DFT results

BaRu2BP (I4mm), neutral Ba vacancy, 25-atom cell, from the pure elements by hybrid DFT (HSE06) (remark: doubtful: it includes the strain energy of another functional's geometry) → formation energy 3.41 eV
In1 N6 Sc2 Y3 (C2/m), Hf substituting for Y (site 1 of 2), 1 of 9 replaced by DFT (PBEsol) → substitution energy -0.85 eV
ordered Ta0.25Nb0.75Al3 (P2/m), Ga substituting for Al (site 1 of 6), 1 of 24 replaced by DFT-LDA (remark: doubtful: it includes the strain energy of another functional's geometry) → substitution energy 0.02 eV
La8Ge5Sb (I-4), neutral La vacancy (9-fold site), 28-atom cell by DFT (r2SCAN) (remark: doubtful) → density of states within about 0.4 eV of the Fermi level 0.495 states/eV per atom
P1 Sb1 Sr2 Zn1 (Ima2) by AM05 → hole mass (harmonic mean over directions) 0.307 m_e
Mo2 Nb2 S10 W1 (Cm), atomically thin sheet, 1-layer by PET-MAD-S 1.6 (machine-learned potential) (remark: doubtful: it includes the strain energy of another functional's geometry) → formation energy -1.08 eV per atom
Fe5Ge (P-3m1) by DFT (r2SCAN) (remark: doubtful) → shear modulus (Hill average) 50.54 GPa, Young's modulus (Hill average) 137.7 GPa, elastic constant C11 281.9 GPa, elastic constant C12 126.0 GPa, elastic constant C13 80.63 GPa, elastic constant C33 358.8 GPa
β-BiI, S substituting for I (site 2 of 2), 1 of 12 replaced by rev-vdW-DF2 (remark: doubtful) → substitution energy 0.87 eV
Au2 N1 Sr4 (I4/mmm), neutral Sr vacancy (10-fold site), 35-atom host supercell by DFT (r2SCAN) → largest shift of a host atom 0.304 Å
(001) S3 Sn1 Sr2 surface (C2/c), 11.9 Å thick by HISS → ionization potential 4.01 eV
rock-salt ThC (Fm-3m), (001) surface, 5.3 Å film by r2SCAN+SOC → work function 2.60 eV
TiCu2Al (Fm-3m), Sn substituting for Al, 1 in 8 by PET-OMAD-S (machine-learned potential) → substitution energy 0.71 eV
La2AuGa7 (P-4m2), Cu substituting for Au, 1 in 4 by r2SCAN+SOC → substitution energy 0.62 eV
CuPtBiS3 (P212121), (001) surface, 6.2 Å film by DFT (r2SCAN) → theoretical band gap 0.75 eV
Al5 Co4 Ru1 (P4/mmm) by PET-OMat-S (machine-learned potential) (remark: without LO-TO splitting) → highest zone-center phonon frequency 397 cm⁻¹
(001) C4 Mo1 Ti4 surface (I4/m), 8.6 Å thick by DFT (PBEsol) → surface energy 1.87 J/m²
As1 Ga1 S1 Zn1 (R3m), In substituting for Ga, 1 of 13 replaced by DFT (r2SCAN) → lattice constant a 3.936 Å, lattice constant c 19.21 Å, mean distance from the doped site to its 4 nearest neighbours 2.546 Å, change in volume per atom 1.009 %
(110) Pb3 Se1 Sn3 Te5 surface (P2/m), 3.9 Å thick by MS2 (remark: doubtful: it includes the strain energy of another functional's geometry) → surface energy 0.50 J/m²
C4 Cr1 Mo4 Ta1 (P2/m) by DFT (PBEsol) → bulk modulus 294 GPa
Ir1 La2 Ni3 Sn4 (P-4m2), neutral Sn vacancy (site 1 of 3), 30-atom host supercell by hybrid DFT (HSE06) → density of states within about 0.4 eV of the Fermi level 0.550 states/eV per atom
S1 Se11 Sn6 (Cm) by rev-vdW-DF2 → volume 25.9 Å³ per atom
Bi2 Ge1 Se4 (R-3m) by rVV10 → hole mass (harmonic mean over directions) 0.159 m_e
ordered Si0.5Ge1.5C3 (Cm) by optB86b-vdW (remark: doubtful: it includes the strain energy of another functional's geometry) → formation energy 0.51 eV per atom
L12-ordered CoPt3, Hf substituting for Co, 1 of 8 replaced by MACE-MPA-0 (machine-learned potential) → substitution energy -3.70 eV
Co1 Cr1 Fe1 O4 (Imma), Pb substituting for Fe, 1 of 4 replaced by DFT (PBEsol) (remark: not the ground state) → density of states within about 0.4 eV of the Fermi level 0.521 states/eV per atom, spin polarisation near the Fermi level -39.82 %, net spin moment of the cell 23.24 μB, largest spin moment on one atom 3.325 μB
Ga3 Pt1 Zr2 (P6_3/mmc), neutral B interstitial, 36-atom host supercell by DFT (PBEsol) → density of states within about 0.4 eV of the Fermi level 0.636 states/eV per atom
Mg2 Pb1 Se2 Te1 (Cmc2_1) by DFT (PBEsol) (remark: doubtful) → mean electron effective mass 0.31 electron masses
Li2AuSn2 (Fddd) by DFT (r2SCAN) → density of states within about 0.4 eV of the Fermi level 0.242 states/eV per atom
(001) Si6 Ti1 V2 surface (C222), 19.1 Å thick by hybrid DFT (HSE06) → density of states within about 0.2 eV of the Fermi level 0.331 states/eV per atom
(100) As2 Ga4 N1 P1 surface (I-42m), 8.0 Å thick by DFT (PBEsol) → work function 4.57 eV
Zn2SSe (Pm), P substituting for S (site 3 of 3), 1 in 6 by DFT (r2SCAN) → lattice constant a 6.727 Å, lattice constant b 3.913 Å, lattice constant c 9.625 Å, mean distance from the doped site to its 4 nearest neighbours 2.313 Å, change in volume per atom 0.100 %
Al6 Pt1 Rh5 (C2/m), Cd substituting for Al (next to 6 Al, 2 Pt and 6 Rh), 1 of 18 replaced by optB88-vdW (remark: doubtful: it includes the strain energy of another functional's geometry) → substitution energy 2.03 eV